First-principles data

Formula	Space group	Case	Theory	Result
TaW6Nb	P4/mmm	-	rSCAN	density of states within about 0.2 eV of the Fermi level 0.366 states/eV per atom
La2Cu2AlInGa4	Pmm2	-	DFT (LDA)	density of states within about 0.2 eV of the Fermi level 0.302 states/eV per atom
rutile VO2	P42/mnm	sheared by +3.38% between the [110] and [001] axes	DFT (PBEsol)	density of states within about 0.2 eV of the Fermi level 0.510 states/eV per atom; spin polarisation near the Fermi level 81.66 %; largest spin moment on one atom 0.864 μB; energy relative to the unstrained cell 4.640 meV/atom; shear stress 4.538 GPa
Co4Ga3Al	R-3m	at p = 6 GPa	DFT (LDA)	density of states within about 0.2 eV of the Fermi level 0.637 states/eV per atom